DFT results

PbCaFeTaO$_{6}$ (F-43m); PBE; energy of formation -2.09 eV per atom
niobium tungsten molybdenum selenide (NbW$_{2}$MoSe$_{8}$) (P3m1); LDA (remark: doubtful: it includes the strain energy of another functional's geometry); energy of formation -0.70 eV per atom
lithium copper iodide (LiCuI$_{2}$) (Pmn2$_{1}$); r²SCAN (remark: doubtful: it includes the strain energy of another functional's geometry); energy of formation -0.89 eV per atom
Mn6ZnInC2 (P4/mmm); PBEsol; energy of formation -0.05 eV per atom
KLiTaNbO$_{6}$ (R3); revTPSS (remark: doubtful: it includes the strain energy of another functional's geometry); energy of formation -2.54 eV per atom
indium scandium oxide (InScO$_{3}$) (R3m); LDA (remark: doubtful: it includes the strain energy of another functional's geometry); energy of formation -2.82 eV per atom
ZrSn$_{2}$GeO$_{8}$ (I-4); SevenNet-0 (machine-learned potential); energy of formation -2.01 eV per atom
BaSrHf2O6 (P4/nbm); PBE; energy of formation -3.32 eV per atom